We ran r²SCAN on As on Si's site next to interstitial N in 4H-SiC (P63mc) (4H polytype, charge 0, C1 symmetry, atom: the defect's N, with 1 C and 3 Si as neighbours) and found that its on-site force constant (stiffest axis, with all other atoms held) is 63.3 eV/Å², its on-site force constant (middle axis, with all other atoms held) is 23.3 eV/Å² and its on-site force constant (softest axis, with all other atoms held) is 6.65 eV/Å². We ran r²SCAN on a Be–Si defect pair (Be(Al)–Si(Al)) in w-aluminum nitride (charge +1, Cs symmetry, atom: the defect's Be, with 3 N as neighbours) and found that its on-site force constant (stiffest axis, with all other atoms held) is 14.8 eV/Å², its on-site force constant (middle axis, with all other atoms held) is 11.6 eV/Å² and its on-site force constant (softest axis, with all other atoms held) is 6.89 eV/Å². When C on B's site next to a vacancy of B in BN (F-43m) (charge +1, Cs symmetry, atom: the defect's C, with 4 N as neighbours) is calculated with r²SCAN, the on-site force constant (stiffest axis, with all other atoms held) is 40.3 eV/Å², the on-site force constant (middle axis, with all other atoms held) is 39.7 eV/Å² and the on-site force constant (softest axis, with all other atoms held) is 34.1 eV/Å². We ran r²SCAN on C on O's site next to La on Hf's site in HfO2 (Pca21) (charge -1, at a 4-fold site of O, C1 symmetry, atom: the defect's C, with 1 O, 3 Hf and 1 La as neighbours) and found that its on-site force constant (stiffest axis, with all other atoms held) is 31.6 eV/Å², its on-site force constant (middle axis, with all other atoms held) is 15.0 eV/Å² and its on-site force constant (softest axis, with all other atoms held) is 12.2 eV/Å².